{"compound": "Ni₂UGe₂", "space_group": "I4/mmm", "system": "+1% biaxial strain in the (100) plane", "method": "PET-OMat-S (machine-learned potential)", "strain-induced change in total energy [meV atom⁻¹]": 1.624, "mean in-plane stress σ_∥ (positive = tensile) [GPa]": 1.609}
{"compound": "Au₂Pd₁₀SeS", "space_group": "I4/mmm", "system": "+1% uniaxial strain along [001]", "method": "PET-OMat-S (machine-learned potential)", "strain-induced change in total energy [meV atom⁻¹]": 0.477, "uniaxial stress (tension positive) [GPa]": 0.953}